First-principles data

| formula | space group | system | functional | remark | result |
|---|---|---|---|---|---|
| orthorhombic NbIr2RhO8 | Imm2 | - | DFT (PBEsol) | - | density 9.030 g/cm³; mean distance to the nearest neighbour 1.966 Å; lattice constant a 6.445 Å; lattice constant b 6.564 Å; lattice constant c 6.157 Å; mean distance from the Rh site to its 6 nearest neighbours 1.976 Å |
| cubic AlTi3N4 | Pm-3m | - | WC | - | density of states within about 0.2 eV of the Fermi level 0.367 states/eV per atom |
| SbGaAs2 | P-4m2 | - | DFT (PBE) | - | density of states within about 0.2 eV of the Fermi level 0.470 states/eV per atom; mean Fermi velocity 4.880 10⁵ m/s |
| monoclinic V3MoS8 | C2/m | - | DFT (PBEsol) | - | density of states within about 0.4 eV of the Fermi level 0.749 states/eV per atom |
| rhombohedral V2Al3As3 | R32 | - | DFT (PBEsol) | - | density of states within about 0.2 eV of the Fermi level 0.548 states/eV per atom; spin polarisation near the Fermi level -39.54 %; largest spin moment on one atom 1.061 μB |
| trigonal BAlAsSb | P3m1 | - | DFT (PBE) | - | lattice constant a 3.860 Å; lattice constant c 6.530 Å; density 4.621 g/cm³; mean distance to the nearest neighbour 2.255 Å |
| CdHg4Te5 | Imm2 | - | DFT (PBEsol) | - | bulk modulus 42 GPa |
| trigonal AlBNP | P3m1 | - | r2SCAN+D3(BJ)-ATM | - | elastic constant C33 412.2 GPa; elastic constant C44 89.27 GPa; Poisson's ratio (Hill average) 0.213; longitudinal speed of sound in a polycrystal 10.74 km/s; transverse speed of sound in a polycrystal 6.487 km/s; elastic Debye temperature 949.2 K |
| LiLaSb2O7 | I-4m2 | -1.5% biaxial strain in the (001) plane | DFT-LDA | - | volume 13 Å³ per atom |
| orthorhombic Co11Ru | Pmm2 | - | MACE-MPA-0 (machine-learned potential) | - | shear modulus (Hill average) 97.53 GPa; Young's modulus (Hill average) 252.4 GPa |
| VTi3Si4 | Pmmm | - | DFT (PBE) | - | volume 14 Å³ per atom |
| HfGeSi2O8 | I-4m2 | +1.6% biaxial strain in the (001) plane | DFT (PBE) | - | volume 11 Å³ per atom |
| Pt2SSe3 | - | 2D sheet | r2SCAN+rVV10 | - | calculated smallest direct gap 1.794 eV |
| orthorhombic aluminum tantalate | Pnc2 | - | DFT (PBE) | doubtful: it includes the strain energy of another functional's geometry | energy of formation -2.9 eV per atom |
| monoclinic Al2Ga2P3As | Pm | +3.6% biaxial strain parallel to (100), zero out-of-plane strain | DFT (PBEsol) | doubtful | mean electronic relative permittivity 10.80; long-wavelength refractive index (mean over directions) 3.286 |
| orthorhombic GeSiO4 | P21212 | under 2 GPa | rigid-ion Morse (force field) | - | volume 9 Å³ per atom |
| Bi2MnTe4 | - | 2D sheet, strained +1% along both in-plane axes | DFT (PBE) | - | mean distance to the nearest neighbour 3.013 Å; height between the outermost atoms 10.79 Å; shortest distance from Mn to its first shell of neighbours 2.948 Å; longest distance from Mn to its first shell of neighbours 2.948 Å |
| TiWCN | P3m1 | - | HSE06 hybrid DFT | - | calculated band gap 0.0 eV |
| monoclinic Ga3In2N5 | C2 | - | PET-MAD-S 1.6+D3(BJ) (machine-learned potential) | without LO-TO splitting | top optical phonon 659 cm⁻¹ |
| monoclinic NbTa2N3 | Cm | biaxially strained by -1% in the (001) plane | DFT (PBEsol) | - | density of states within about 0.2 eV of the Fermi level 0.056 states/eV per atom; energy relative to the unstrained cell 5.290 meV/atom; mean in-plane stress, positive in tension -7.868 GPa |
| tetragonal Nb2SrBaO6 | P4/mmm | biaxially strained by -0.75% in the (001) plane | DFT (PBEsol) | - | lattice constant a 4.020 Å; lattice constant c 8.139 Å; density 6.398 g/cm³; mean distance to the nearest neighbour 2.178 Å; shortest distance from Nb to its first shell of neighbours 2.003 Å; longest distance from Nb to its first shell of neighbours 2.067 Å |
| rhombohedral silver indium sulfide | R-3m | - | MACE-MPA-0 (machine-learned potential) | - | energy of formation -0.4 eV per atom |
| rhombohedral In5BN6 | R3 | - | MACE-MPA-0 (machine-learned potential) | - | shear modulus (Hill average) 52.45 GPa; Young's modulus (Hill average) 137.3 GPa; elastic constant C11 192.4 GPa; elastic constant C12 86.74 GPa; elastic constant C13 82.12 GPa; elastic constant C33 192.7 GPa |
| tetragonal GaSc2N3 | I4/mmm | - | DFT (PBEsol) | - | shear modulus (Hill average) 144.6 GPa; Young's modulus (Hill average) 352.8 GPa; elastic constant C11 418.0 GPa; elastic constant C12 69.51 GPa; elastic constant C13 137.3 GPa |